Simulation summary

cubic diamond (C), point defect Mo_C, charge +1, spin 1/2, about C2v symmetry, nucleus: C with 3 C at 1.50 to 1.52 Å and 1 Mo at 1.85 Å, 1.85 Å from the atom with the most spin, mean of 2 alike | HSE06 | ¹³C hyperfine tensor eigenvalue with the smallest absolute value: -12.9 MHz | ¹³C hyperfine tensor eigenvalue with the second-largest absolute value: -13.8 MHz | ¹³C hyperfine tensor eigenvalue with the largest absolute value: -15.7 MHz | core-polarization contribution to the ¹³C isotropic hyperfine coupling constant: 2.61 MHz